DFT results

PBEsol predicts that Sc2GeS in P3m1 has a N(E) within ~0.2 eV of EF of 0.653 states/eV per atom. PBEsol gives ordered ZnS₀.₆Se₀.₄ in R3m, No. 160 (-2.25% uniaxial strain along [0001]) a hole effective mass (harmonic mean over directions) of 0.358 m_e, a strain energy of 3.880 meV atom⁻¹ and a uniaxial normal stress (compression negative) of -2.470 GPa.